First-principles data

Na2TlUCl6 (R3) was studied in r2SCAN+U shifted to the HSE06 gap, where its photon energy at which the direct absorption coefficient reaches 1 μm⁻¹ equals 3.24 eV, its theoretical energy difference ΔE (absorption onset minus band gap) equals 0.11 eV, its photon energy at which the direct absorption coefficient reaches 10 μm⁻¹ equals 3.59 eV, its direct absorption coefficient at 589 nm equals 0.00 per μm and its η_max of an ideal 0.5 μm thick solar cell (direct transitions only) equals 2.5 %.
Within r2SCAN+rVV10 shifted to the HSE06 gap, C9H12Cl2CuN4 (P-1) is found to have a photon energy at which the direct absorption coefficient reaches 1 μm⁻¹ of 3.30 eV, a theoretical energy difference ΔE (absorption onset minus band gap) of 0.14 eV, a photon energy at which the direct absorption coefficient reaches 10 μm⁻¹ of 5.14 eV, a direct absorption coefficient at 589 nm of 0.00 per μm and a η_max of an ideal 0.5 μm thick solar cell (direct transitions only) of 1.9 %.
SnTl2F4 (No. 11) was studied in r2SCAN shifted to the HSE06 gap, where its photon energy at which the direct absorption coefficient reaches 1 μm⁻¹ equals 3.38 eV, its theoretical energy difference ΔE (absorption onset minus band gap) equals 0.21 eV, its photon energy at which the direct absorption coefficient reaches 10 μm⁻¹ equals 3.41 eV, its direct absorption coefficient at 589 nm equals 0.00 per μm and its η_max of an ideal 0.5 μm thick solar cell (direct transitions only) equals 1.7 %.
Within r2SCAN shifted to the HSE06 gap + spin-orbit coupling, bismuth fluoride (No. 44) is found to have a photon energy at which the direct absorption coefficient reaches 1 μm⁻¹ of 5.80 eV, a theoretical energy difference ΔE (absorption onset minus band gap) of 0.16 eV, a photon energy at which the direct absorption coefficient reaches 10 μm⁻¹ of 5.91 eV, a direct absorption coefficient at 589 nm of 0.00 per μm and a η_max of an ideal 0.5 μm thick solar cell (direct transitions only) of 0.0 %.
Ba3Si2B6O16 (No. 2) was studied in r2SCAN shifted to the HSE06 gap, where its photon energy at which the direct absorption coefficient reaches 1 μm⁻¹ equals 7.79 eV, its theoretical energy difference ΔE (absorption onset minus band gap) equals 0.42 eV, its photon energy at which the direct absorption coefficient reaches 10 μm⁻¹ equals 8.60 eV, its direct absorption coefficient at 589 nm equals 0.00 per μm and its η_max of an ideal 0.5 μm thick solar cell (direct transitions only) equals 0.0 %.
chromium trifluoride (No. 127) was studied in r2SCAN+U shifted to the HSE06 gap, where its photon energy at which the direct absorption coefficient reaches 1 μm⁻¹ equals 5.42 eV, its theoretical energy difference ΔE (absorption onset minus band gap) equals 0.35 eV, its photon energy at which the direct absorption coefficient reaches 10 μm⁻¹ equals 6.83 eV, its direct absorption coefficient at 589 nm equals 0.00 per μm and its η_max of an ideal 0.5 μm thick solar cell (direct transitions only) equals 0.0 %.
C8H18N2O4 (No. 12) was studied in r2SCAN+rVV10 shifted to the HSE06 gap, where its photon energy at which the direct absorption coefficient reaches 1 μm⁻¹ equals 7.18 eV, its theoretical energy difference ΔE (absorption onset minus band gap) equals 0.44 eV, its photon energy at which the direct absorption coefficient reaches 10 μm⁻¹ equals 7.68 eV, its direct absorption coefficient at 589 nm equals 0.00 per μm and its η_max of an ideal 0.5 μm thick solar cell (direct transitions only) equals 0.0 %.
Within r2SCAN shifted to the HSE06 gap, sodium tetrafluoroaluminate (No. 14) is found to have a photon energy at which the direct absorption coefficient reaches 1 μm⁻¹ of 9.48 eV, a theoretical energy difference ΔE (absorption onset minus band gap) of 0.08 eV, a photon energy at which the direct absorption coefficient reaches 10 μm⁻¹ of 10.55 eV, a direct absorption coefficient at 589 nm of 0.00 per μm and a η_max of an ideal 0.5 μm thick solar cell (direct transitions only) of 0.0 %.
NiMgGe2O6 (No. 15) was studied in r2SCAN+U shifted to the HSE06 gap, where its photon energy at which the direct absorption coefficient reaches 1 μm⁻¹ equals 4.64 eV, its theoretical energy difference ΔE (absorption onset minus band gap) equals 0.55 eV, its photon energy at which the direct absorption coefficient reaches 10 μm⁻¹ equals 5.47 eV, its direct absorption coefficient at 589 nm equals 0.00 per μm and its η_max of an ideal 0.5 μm thick solar cell (direct transitions only) equals 0.0 %.
Within r2SCAN+U shifted to the HSE06 gap, U3NiO10 (No. 2) is found to have a photon energy at which the direct absorption coefficient reaches 1 μm⁻¹ of 3.55 eV, a theoretical energy difference ΔE (absorption onset minus band gap) of 0.15 eV, a photon energy at which the direct absorption coefficient reaches 10 μm⁻¹ of 3.86 eV, a direct absorption coefficient at 589 nm of 0.00 per μm and a η_max of an ideal 0.5 μm thick solar cell (direct transitions only) of 1.1 %.
CuCaCs2Br5 (No. 36) was studied in r2SCAN+rVV10 shifted to the HSE06 gap, where its photon energy at which the direct absorption coefficient reaches 1 μm⁻¹ equals 3.91 eV, its theoretical energy difference ΔE (absorption onset minus band gap) equals 0.09 eV, its photon energy at which the direct absorption coefficient reaches 10 μm⁻¹ equals 5.42 eV, its direct absorption coefficient at 589 nm equals 0.00 per μm and its η_max of an ideal 0.5 μm thick solar cell (direct transitions only) equals 0.1 %.
Within r2SCAN shifted to the HSE06 gap, Yb5O10Se2Cl3 (No. 12) is found to have a photon energy at which the direct absorption coefficient reaches 1 μm⁻¹ of 3.94 eV, a theoretical energy difference ΔE (absorption onset minus band gap) of 0.02 eV, a photon energy at which the direct absorption coefficient reaches 10 μm⁻¹ of 4.27 eV, a direct absorption coefficient at 589 nm of 0.00 per μm and a η_max of an ideal 0.5 μm thick solar cell (direct transitions only) of 0.0 %.